DFT results

Calculations on the fragmentation of gaseous PH₂F⁺ to PH₂⁺ and a neutral F atom with ωB97M-V//ωB97X-D3(BJ) (remark: not checked against measurements) yield a fragmentation energy at 0 K of 4.48 eV.

With ωB97M-V//ωB97X-D3(BJ), we obtain for the gas-phase dissociation TaO(OMe)⁺ → Ta(OMe)⁺ + O (remark: not checked against measurements; a ground state's spin is unsure) a fragmentation energy at 0 K of 7.30 eV.

Calculations on the gas-phase dissociation CuCl(NH3)⁺ → Cu(NH3)⁺ + Cl with ωB97M-V//ωB97X-D3(BJ) (remark: not checked against measurements; the double hybrid and the other functionals disagree) yield a fragmentation energy at 0 K of 1.78 eV.

Calculations on the gas-phase dissociation SnH(SiH3)⁺ (rearranged) → Sn(SiH3) + H⁺ with ωB97M-V//ωB97X-D3(BJ) (remark: not checked against measurements) yield a fragmentation energy at 0 K of 8.67 eV.

Calculations on the reaction TaOBr₂⁺(g) → TaOBr(g) + Br⁺(g) with ωB97M-V//ωB97X-D3(BJ) (remark: not checked against measurements; a ground state's spin is unsure) yield a fragmentation energy at 0 K of 7.67 eV.

With ωB97M-V//ωB97X-D3(BJ), we obtain for O atom loss from gas-phase VO(OH)₃⁻ to give V(OH)₃⁻ (remark: not checked against measurements; unsure, as CCSD(T) disagrees) a fragmentation energy at 0 K of 6.52 eV.

With ωB97M-V//ωB97X-D3(BJ), we obtain for the gas-phase dissociation Rh(thd)(CO)2⁺ → Rh(thd)(CO) + CO⁺ (thd: 2,2,6,6-tetramethyl-3,5-heptanedionato) (remark: not checked against measurements) a fragmentation energy at 0 K of 8.43 eV.

Calculations on the gas-phase dissociation Ge(OH)(hfac)⁺ → Ge(hfac) + OH⁺ (hfac: hexafluoroacetylacetonato) with ωB97M-V//ωB97X-D3(BJ) (remark: not checked against measurements) yield a fragmentation energy at 0 K of 7.64 eV.

With ωB97M-V//ωB97X-D3(BJ), we obtain for the CF₃⁻ + CF₂I fragmentation channel of gas-phase C₂F₅I⁻ (parent molecule: pentafluoroiodoethane) (remark: not checked against measurements) a fragmentation energy at 0 K of 3.48 eV.

Calculations on the gas-phase dissociation SiH2Me2⁺ → SiH2Me + CH3⁺ with ωB97M-V//ωB97X-D3(BJ) (remark: not checked against measurements) yield a fragmentation energy at 0 K of 3.65 eV.

Calculations on the gas-phase dissociation CoEt(CO)3⁻ (rearranged) → Co(CO)3⁻ + C2H5 with ωB97M-V//ωB97X-D3(BJ) (remark: not checked against measurements; the double hybrid and the other functionals disagree) yield a fragmentation energy at 0 K of 1.62 eV.

Calculations on the gas-phase dissociation YHEt2⁺ (rearranged) → YEt2⁺ + H with ωB97M-V//ωB97X-D3(BJ) (remark: not checked against measurements) yield a fragmentation energy at 0 K of 0.97 eV.